{"formula": "Rb2PdWS4", "sg": "Fddd", "xc": "r²SCAN+rVV10", "electron density of states mass [m_e]": 2.0, "effective density of conduction states at 300 K [per cm³]": 7.3e+19, "distance to the next conduction band [eV]": 0.00, "hole mass [m_e]": 1.8, "hole density of states mass [m_e]": 2.7, "effective density of valence states at 300 K [per cm³]": 1.1e+20}
{"formula": "Ca₈Sb₅As", "sg": "I4̄", "xc": "r²SCAN+rVV10", "resistivity times mean free path along worst axis [×10⁻¹⁶ Ω m²]": 42.1}
{"formula": "terbium manganese phosphide Tb₂Mn₁₂P₇", "sg": "P6̄", "xc": "r²SCAN", "nearest neighbours (Mn–P) [Å]": 2.31, "nearest neighbours (Tb–P) [Å]": 2.89}
{"formula": "HfCl4", "sg": "P2/c", "xc": "r²SCAN+rVV10", "elastic constant (C11) [GPa]": 22.4, "elastic constant (C12) [GPa]": 7.0, "elastic constant (C13) [GPa]": 6.7, "elastic constant (C22) [GPa]": 22.0, "elastic constant (C23) [GPa]": 8.1, "elastic constant (C33) [GPa]": 40.6}